{"compound": "alpha-NaOH", "method": "BSE on r2SCAN", "linear dichroism in O K-edge XAS [Mb]": 3.749, "E_CBM − E_peak for the first O K-edge XANES peak (BSE) [eV]": 2.3}
{"compound": "rhombohedral H3AsO3", "space_group": "No. 148", "method": "BSE on r2SCAN", "linear dichroism in O K-edge XAS [Mb]": 2.621, "E_CBM − E_peak for the first O K-edge XANES peak (BSE) [eV]": 3.0}
{"compound": "hexagonal LiIO3", "space_group": "No. 173", "method": "BSE on r2SCAN", "linear dichroism in O K-edge XAS [Mb]": 1.266, "E_CBM − E_peak for the first O K-edge XANES peak (BSE) [eV]": 2.6}
{"compound": "H2O", "space_group": "Cmc21", "method": "BSE on r2SCAN", "linear dichroism in O K-edge XAS [Mb]": 2.61, "E_CBM − E_peak for the first O K-edge XANES peak (BSE) [eV]": 1.0}